According to r²SCAN, Mg_Si at the Si core of the 90° Shockley partial dislocation in CSi in F4̄3m (Burgers vector 1/6⟨112⟩, line along ⟨110⟩, glide plane (111), core structure: glide set, with the double-period reconstruction, one defect per 12.3 Å of line) (remark: this method missed its lab check in Si) has a defect–dislocation binding energy at midgap EF, q = 0 at the core and q = -1 in the bulk, positive for attraction of 2.54 eV, a defect–dislocation interaction energy at defect charge q = +1, with attraction counted as positive of 3.32 eV, a defect–dislocation interaction energy at defect charge q = 0, with attraction counted as positive of 2.88 eV, a defect–dislocation interaction energy at defect charge q = -1, with attraction counted as positive of 1.74 eV and a defect–dislocation interaction energy at defect charge q = -2, with attraction counted as positive of 1.27 eV.

At the HSE06 on r2SCAN geometries level, V_Ga at an undissociated perfect screw dislocation in AsGa in F4̄3m (Burgers vector 1/2⟨110⟩, line along ⟨110⟩, core structure: glide set, reconstructed with a double period, one defect per 16.0 Å of line) (remark: the same calculation in r2SCAN missed its lab check in Si; may include the metastable core's own relaxation) shows a defect–dislocation binding energy at midgap EF, q = -1 at the core and q = -2 in the bulk, positive for attraction of 1.98 eV, a defect–dislocation interaction energy at defect charge q = +1, with attraction counted as positive of 2.04 eV, a defect–dislocation interaction energy at defect charge q = -1, with attraction counted as positive of 2.26 eV, a defect–dislocation interaction energy at defect charge q = -2, with attraction counted as positive of 1.45 eV and a defect–dislocation interaction energy at defect charge q = -3, with attraction counted as positive of 0.94 eV.